{"formula": "baddeleyite-type hafnium dioxide", "case": "point defect Rh_Hf, 1 out of 8", "xc": "MS0", "remark": "doubtful: it includes the strain energy of another functional's geometry", "substitution energy E_sub [eV]": 9.57}
{"formula": "CaMg3", "sg": "P63/mmc", "case": "Sr substituting for Ca, 1 in 12", "xc": "PET-OMAD-S (machine-learned potential)", "substitution energy E_sub [eV]": 0.21}